First-principles data

## N3Y2Zr (space group No. 12)
BEEF-vdW results
density of states within about 0.4 eV of the Fermi level: 0.197 states/eV per atom